Computed values

| crystal | space group | theory | result |
|---|---|---|---|
| CsCaHClF | Pmmm, orthorhombic | HSE06 | shear modulus (VRH average) 18.07 GPa; Hill-averaged Young's modulus 45.08 GPa; Poisson's ratio νH in the Hill approximation 0.247; longitudinal acoustic velocity (polycrystalline average) 4.159 km s⁻¹; vt (polycrystal) 2.410 km s⁻¹; θD from elastic constants 274.6 K |
| Pd2Ag7 | P-31m | PET-OMat-S (machine-learned potential) | shear modulus (VRH average) 29.95 GPa; Hill-averaged Young's modulus 81.74 GPa; C11 150.8 GPa; C12 79.76 GPa; C13 71.25 GPa; C33 161.3 GPa |
| Y5Te | P4/mmm, tetragonal | PET-OMat-S (machine-learned potential) | shear modulus (VRH average) 20.42 GPa; Hill-averaged Young's modulus 52.70 GPa; C11 79.52 GPa; C12 22.91 GPa; C13 35.55 GPa; C33 42.85 GPa |
| MgCu2In | P63/mmc | PET-OMAD-S (machine-learned potential) | shear modulus (VRH average) 36.68 GPa; Hill-averaged Young's modulus 95.70 GPa; C11 144.9 GPa; C12 79.72 GPa; C13 36.62 GPa; C33 143.7 GPa |
| Zn4SnPbGe2As8 | C2, monoclinic | PET-MAD-S 1.6+D3(BJ) (machine-learned potential) | shear modulus (VRH average) 34.76 GPa; Hill-averaged Young's modulus 88.06 GPa; max. Γ phonon freq. (computed cell) 260.5 cm⁻¹; ΔH_mix relative to Zn2SnGeAs4 (I-4) and Zn2PbGeAs4 (I-4) 0.906 meV/atom; Poisson's ratio νH in the Hill approximation 0.267; longitudinal acoustic velocity (polycrystalline average) 4.337 km s⁻¹ |
| Sr4Ag3AuBi4 | P-43m | PBEsol | shear modulus (VRH average) 20.98 GPa; Hill-averaged Young's modulus 54.69 GPa; max. Γ phonon freq. (computed cell) 138.0 cm⁻¹; ΔH_mix relative to SrAuBi (F-43m) and SrAgBi (F-43m) 1.526 meV/atom; Poisson's ratio νH in the Hill approximation 0.303; longitudinal acoustic velocity (polycrystalline average) 3.042 km s⁻¹ |
| Mg3Y3RhPd2 | P-62m, hexagonal | SevenNet-l3i5 (machine-learned potential) | shear modulus (VRH average) 17.96 GPa; Hill-averaged Young's modulus 49.78 GPa; C11 94.15 GPa; C12 55.90 GPa; C13 67.66 GPa; C33 82.33 GPa |
| V2MoGe6 | C222, orthorhombic | MACE-MPA-0 (machine-learned potential) | shear modulus (VRH average) 102.5 GPa; Hill-averaged Young's modulus 252.1 GPa; Poisson's ratio νH in the Hill approximation 0.230; longitudinal acoustic velocity (polycrystalline average) 6.109 km s⁻¹; vt (polycrystal) 3.620 km s⁻¹; θD from elastic constants 484.6 K |
| Ga2In2B2AsSb5 | Pmm2, orthorhombic | PET-OMAD-S (machine-learned potential) | shear modulus (VRH average) 30.56 GPa; Hill-averaged Young's modulus 78.41 GPa; max. Γ phonon freq. (computed cell) 518.5 cm⁻¹; ΔH_mix relative to Ga2B4AsSb5 (Pmm2) and Ga2In4AsSb5 (Pmm2) 42.89 meV/atom; Poisson's ratio νH in the Hill approximation 0.283; empirical Vickers hardness estimate 4.615 GPa |
| Rb2KV3Cl18 | Imm2, orthorhombic | SevenNet-0 (machine-learned potential) | shear modulus (VRH average) 2.42 GPa; Hill-averaged Young's modulus 6.65 GPa; max. Γ phonon freq. (computed cell) 331.0 cm⁻¹; ΔH_mix relative to KVCl6 (F-43m) and RbVCl6 (F-43m) -0.041 meV/atom; Poisson's ratio νH in the Hill approximation 0.376; longitudinal acoustic velocity (polycrystalline average) 2.354 km s⁻¹ |
| Ta3Ti2Ru7 | P-3m1, trigonal | PET-OMat-S (machine-learned potential) | shear modulus (VRH average) 41.75 GPa; Hill-averaged Young's modulus 118.1 GPa; C11 327.0 GPa; C12 186.7 GPa; C13 178.4 GPa; C33 326.8 GPa |
| MgSc2N | P63/mmc, hexagonal | PET-OMat-S (machine-learned potential) | shear modulus (VRH average) 35.83 GPa; Hill-averaged Young's modulus 92.54 GPa; C11 161.3 GPa; C12 57.73 GPa; C13 23.90 GPa; C33 139.7 GPa |